Calculated properties

[rev-vdW-DF2] Ru(PhEt)(chd) adsorbed on Ru(0001) precovered with 7.5 NH per nm², 1.59 nm² cell, PhEt: ethylbenzene, chd: 1,3-cyclohexadiene (remark: this method missed its lab check on clean surfaces; it binds differently on the clean surface): adsorption energy penalty vs. the clean surface (positive = weaker binding) = 0.96 eV